HfTiGeSi3 (space group C2), (100) surface, 8.6 Å film by r2SCAN meta-GGA => work function φ 4.11 eV
HfTi2 (space group C2/m), (110) surface, 11.5 Å film by DFT-LDA => work function φ 3.67 eV
AgInBi (010) (space group Imm2, #44), 4.2 Å thick by r2SCAN meta-GGA => work function φ 4.44 eV
Cu2Al3 (10-10) (space group P-3m1, #164), 7.2 Å thick by DFT-LDA => work function φ 4.64 eV
GaAl5 (space group C2/m), (100) surface, 18.1 Å film by r2SCAN meta-GGA => work function φ 4.30 eV
TaNbSb2 (010) (space group Imm2, #44), 3.7 Å thick by DFT (PBE) => work function φ 4.70 eV
NbMn (10-10) (space group R-3m, #166), 6.0 Å thick by DFT (PBE) (remark: doubtful) => work function φ 4.00 eV
TiMoN (110) (space group I41md, #109), 5.9 Å thick by DFT-LDA => work function φ 3.84 eV